formula  space group  method  result
Pt2InGa  Pmmn  r2SCAN  unscreened plasma energy of the conduction electrons 6.30 eV; minimum unscreened plasma energy over polarizations 4.83 eV; energy of the lowest-lying plasmon 13.17 eV; plasmonic figure of merit −ε′/ε″ at 633 nm 0.14; absorptance averaged over the solar spectrum in the opaque limit 38 %; luminous transmittance T<sub>lum</sub> for a 10 nm thin film 29 %
Rh<sub>5</sub>Pd  P4/mmm  r2SCAN  unscreened plasma energy of the conduction electrons 7.77 eV; minimum unscreened plasma energy over polarizations 7.19 eV; energy of the lowest-lying plasmon 8.79 eV; plasmonic figure of merit −ε′/ε″ at 633 nm 1.3; absorptance averaged over the solar spectrum in the opaque limit 16 %; luminous transmittance T<sub>lum</sub> for a 10 nm thin film 11 %
MnCoGa<sub>2</sub>  I4/mmm  r2SCAN  unscreened plasma energy of the conduction electrons 3.13 eV; minimum unscreened plasma energy over polarizations 2.18 eV; energy of the lowest-lying plasmon 16.00 eV; absorptance averaged over the solar spectrum in the opaque limit 43 %; luminous transmittance T<sub>lum</sub> for a 10 nm thin film 18 %; hyperbolic bandwidth 0.02 eV
Ba<sub>2</sub>Ge<sub>2</sub>Bi  Cmmm  r2SCAN+rVV10  unscreened plasma energy of the conduction electrons 3.11 eV; minimum unscreened plasma energy over polarizations 2.84 eV; energy of the lowest-lying plasmon 11.46 eV; absorptance averaged over the solar spectrum in the opaque limit 55 %; luminous transmittance T<sub>lum</sub> for a 10 nm thin film 34 %; hyperbolic bandwidth 0.00 eV
Ca<sub>2</sub>MgAu<sub>4</sub>Si<sub>3</sub>  P-4m2  r2SCAN  unscreened plasma energy of the conduction electrons 5.28 eV; minimum unscreened plasma energy over polarizations 5.06 eV; energy of the lowest-lying plasmon 13.82 eV; plasmonic figure of merit −ε′/ε″ at 633 nm 0.32; absorptance averaged over the solar spectrum in the opaque limit 39 %; luminous transmittance T<sub>lum</sub> for a 10 nm thin film 41 %
BaNiCuP<sub>2</sub>  I-4m2  r2SCAN  unscreened plasma energy of the conduction electrons 4.44 eV; minimum unscreened plasma energy over polarizations 2.96 eV; energy of the lowest-lying plasmon 13.07 eV; absorptance averaged over the solar spectrum in the opaque limit 49 %; luminous transmittance T<sub>lum</sub> for a 10 nm thin film 56 %; hyperbolic bandwidth 0.00 eV
La<sub>3</sub>PtTe<sub>2</sub>  I4/mmm  r2SCAN+rVV10  unscreened plasma energy of the conduction electrons 2.38 eV; minimum unscreened plasma energy over polarizations 1.37 eV; energy of the lowest-lying plasmon 11.27 eV; absorptance averaged over the solar spectrum in the opaque limit 66 %; luminous transmittance T<sub>lum</sub> for a 10 nm thin film 67 %; hyperbolic bandwidth 0.00 eV
Zr<sub>8</sub>C<sub>4</sub>ON<sub>3</sub>  R-3m  r2SCAN  unscreened plasma energy of the conduction electrons 5.28 eV; minimum unscreened plasma energy over polarizations 4.68 eV; energy of the lowest-lying plasmon 16.16 eV; plasmonic figure of merit −ε′/ε″ at 633 nm 1.2; absorptance averaged over the solar spectrum in the opaque limit 39 %; luminous transmittance T<sub>lum</sub> for a 10 nm thin film 68 %
CaMg3Cu2  P6/mmm  r2SCAN  unscreened plasma energy of the conduction electrons 5.26 eV; minimum unscreened plasma energy over polarizations 4.35 eV; energy of the lowest-lying plasmon 10.70 eV; plasmonic figure of merit −ε′/ε″ at 633 nm 1.9; absorptance averaged over the solar spectrum in the opaque limit 18 %; luminous transmittance T<sub>lum</sub> for a 10 nm thin film 40 %
TiVCrFe  P4mm  r2SCAN  unscreened plasma energy of the conduction electrons 4.69 eV; minimum unscreened plasma energy over polarizations 4.45 eV; energy of the lowest-lying plasmon 10.47 eV; absorptance averaged over the solar spectrum in the opaque limit 43 %; luminous transmittance T<sub>lum</sub> for a 10 nm thin film 18 %; hyperbolic bandwidth 0.00 eV
DyCoSi<sub>2</sub>  Cmcm  r2SCAN  unscreened plasma energy of the conduction electrons 4.73 eV; minimum unscreened plasma energy over polarizations 2.77 eV; energy of the lowest-lying plasmon 17.48 eV; absorptance averaged over the solar spectrum in the opaque limit 47 %; luminous transmittance T<sub>lum</sub> for a 10 nm thin film 37 %; hyperbolic bandwidth 0.00 eV
Cu7Ag  Cmmm  r2SCAN  unscreened plasma energy of the conduction electrons 8.71 eV; minimum unscreened plasma energy over polarizations 8.49 eV; plasmonic figure of merit −ε′/ε″ at 633 nm 1.4; absorptance averaged over the solar spectrum in the opaque limit 19 %; luminous transmittance T<sub>lum</sub> for a 10 nm thin film 41 %; hyperbolic bandwidth 0.00 eV
BaMgCuSn2  I-4m2  r2SCAN  unscreened plasma energy of the conduction electrons 3.91 eV; minimum unscreened plasma energy over polarizations 3.28 eV; energy of the lowest-lying plasmon 11.70 eV; absorptance averaged over the solar spectrum in the opaque limit 51 %; luminous transmittance T<sub>lum</sub> for a 10 nm thin film 26 %; hyperbolic bandwidth 0.00 eV
Ti<sub>6</sub>Ir<sub>5</sub>Zn  C2/m  r2SCAN  unscreened plasma energy of the conduction electrons 2.56 eV; minimum unscreened plasma energy over polarizations 1.97 eV; energy of the lowest-lying plasmon 14.01 eV; absorptance averaged over the solar spectrum in the opaque limit 43 %; luminous transmittance T<sub>lum</sub> for a 10 nm thin film 18 %; hyperbolic bandwidth 0.00 eV
LaRh<sub>2</sub>Si<sub>2</sub>  I4/mmm  r2SCAN  unscreened plasma energy of the conduction electrons 4.10 eV; minimum unscreened plasma energy over polarizations 3.43 eV; energy of the lowest-lying plasmon 15.05 eV; absorptance averaged over the solar spectrum in the opaque limit 47 %; luminous transmittance T<sub>lum</sub> for a 10 nm thin film 34 %; hyperbolic bandwidth 0.00 eV
YPt<sub>2</sub>Zn<sub>5</sub>  Immm  r2SCAN  unscreened plasma energy of the conduction electrons 5.27 eV; minimum unscreened plasma energy over polarizations 4.60 eV; energy of the lowest-lying plasmon 11.68 eV; plasmonic figure of merit −ε′/ε″ at 633 nm 0.99; absorptance averaged over the solar spectrum in the opaque limit 28 %; luminous transmittance T<sub>lum</sub> for a 10 nm thin film 29 %
YSc<sub>2</sub>Al<sub>3</sub>  P4/mmm  r2SCAN  unscreened plasma energy of the conduction electrons 3.41 eV; minimum unscreened plasma energy over polarizations 2.97 eV; energy of the lowest-lying plasmon 14.22 eV; plasmonic figure of merit −ε′/ε″ at 633 nm 0.02; absorptance averaged over the solar spectrum in the opaque limit 43 %; luminous transmittance T<sub>lum</sub> for a 10 nm thin film 17 %
HfZnGe<sub>2</sub>  P4/nmm  r2SCAN  unscreened plasma energy of the conduction electrons 3.10 eV; minimum unscreened plasma energy over polarizations 1.85 eV; energy of the lowest-lying plasmon 18.52 eV; absorptance averaged over the solar spectrum in the opaque limit 42 %; luminous transmittance T<sub>lum</sub> for a 10 nm thin film 19 %; hyperbolic bandwidth 0.00 eV
ScMgNi<sub>2</sub>  Fm-3m  r2SCAN  unscreened plasma energy of the conduction electrons 6.34 eV; energy of the lowest-lying plasmon 13.95 eV; plasmonic figure of merit −ε′/ε″ at 633 nm 0.46; absorptance averaged over the solar spectrum in the opaque limit 35 %; luminous transmittance T<sub>lum</sub> for a 10 nm thin film 44 %; mean imaginary part of the interband dielectric function from 800 to 2500 nm 14
Ca<sub>3</sub>Ga<sub>4</sub>Ge<sub>4</sub>  Immm  r2SCAN  unscreened plasma energy of the conduction electrons 4.51 eV; minimum unscreened plasma energy over polarizations 3.56 eV; energy of the lowest-lying plasmon 13.68 eV; plasmonic figure of merit −ε′/ε″ at 633 nm 0.14; absorptance averaged over the solar spectrum in the opaque limit 36 %; luminous transmittance T<sub>lum</sub> for a 10 nm thin film 17 %
Ti<sub>3</sub>PtN  R-3c  r2SCAN  unscreened plasma energy of the conduction electrons 2.20 eV; minimum unscreened plasma energy over polarizations 2.04 eV; energy of the lowest-lying plasmon 13.72 eV; absorptance averaged over the solar spectrum in the opaque limit 46 %; luminous transmittance T<sub>lum</sub> for a 10 nm thin film 25 %; hyperbolic bandwidth 0.00 eV
Th3AgC  Cmcm  r2SCAN  unscreened plasma energy of the conduction electrons 3.35 eV; minimum unscreened plasma energy over polarizations 2.99 eV; energy of the lowest-lying plasmon 13.28 eV; plasmonic figure of merit −ε′/ε″ at 633 nm 0.48; absorptance averaged over the solar spectrum in the opaque limit 35 %; luminous transmittance T<sub>lum</sub> for a 10 nm thin film 24 %
Ba2Pd3Au  R-3m  r2SCAN  unscreened plasma energy of the conduction electrons 3.49 eV; minimum unscreened plasma energy over polarizations 3.17 eV; energy of the lowest-lying plasmon 7.47 eV; absorptance averaged over the solar spectrum in the opaque limit 50 %; luminous transmittance T<sub>lum</sub> for a 10 nm thin film 27 %; hyperbolic bandwidth 0.00 eV
Sc6RhSb2  P-62m  r2SCAN  unscreened plasma energy of the conduction electrons 2.01 eV; minimum unscreened plasma energy over polarizations 1.42 eV; energy of the lowest-lying plasmon 14.78 eV; absorptance averaged over the solar spectrum in the opaque limit 51 %; luminous transmittance T<sub>lum</sub> for a 10 nm thin film 41 %; hyperbolic bandwidth 0.00 eV